We ran DFT-r2SCAN on Fe₃GaC₂ [P6₃/mmc] and found that its DOS near EF (about ±0.4 eV) is 0.541 states/eV per atom, its DOS spin polarization near EF is -54.94 %, its isotropic shear modulus μ (Hill approximation) is 64.12 GPa, its VRH Young's modulus is 174.1 GPa, its elastic stiffness constant C11 is 284.0 GPa and its elastic stiffness constant C12 is 195.6 GPa.
We ran BLYP on TaNb₅As₆ [Amm2] and found that its DOS near EF (about ±0.4 eV) is 0.339 states/eV per atom.